First-principles data

| Crystal | Symmetry | Case | Functional | Remark | Result |
|---|---|---|---|---|---|
| 2H-WSe2 | P63/mmc | Ta on W's site | HSE06 hybrid DFT | - | net spin moment at charge -1 0 Bohr magnetons |
| Sr$_{2}$RhSbO$_{6}$ | P2$_{1}$/c | point defect V$_\text{Rh}$, in the growth limit that most favours this defect | r²SCAN with HSE06 band edges | further charges may be stable | charge-state -2 formation energy (E$_{F}$ at the VB maximum) 5.31 eV; charge-state -3 formation energy (E$_{F}$ at the VB maximum) 6.05 eV |
| 4H-SiC | P63mc | P on C's site next to a vacancy of Si | HSE06 hybrid DFT | P_C–v_Si(0) can rearrange into a lower defect; P_C–v_Si can rearrange into a lower defect; shallow levels aren't counted | highest thermodynamically stable charge state 0 e |
| ordered ZnSe$_{0.25}$S$_{0.75}$ | P-43m | point defect N$_\text{S}$ | r²SCAN with HSE06 band edges | - | number of unpaired electrons in the 0 charge state 1; number of unpaired electrons in the -1 charge state 0.00 |
| Ba3As14 | P21/c | (011) surface, ending in As over half a plane of As, Ba, As, As and 2 As, from the bulk band edges | HSE06 hybrid DFT | - | ionisation energy 5.1 eV |
| 2H-aluminium nitride | - | point defect Li$_\text{Al}$ | HSE06 hybrid DFT | shallow levels aren't counted | highest thermodynamically stable charge state 1 e; most negative thermodynamically stable charge state -2 e |
| LaSiBO$_{5}$ | P3$_{1}$ | point defect F$_\text{O}$, at (0.55, 0.4, 0.67), Wyckoff 3a | r²SCAN with HSE06 band edges | further charges may be stable | transition level ε(+/−) measured from the VBM 4.93 eV; transition level ε(+/−) measured down from the CBM 2.24 eV |
| Ga0.364Al0.636As | F-43m | random alloy | r2SCAN meta-GGA | - | formation energy from the elements -0.6 eV atom⁻¹ |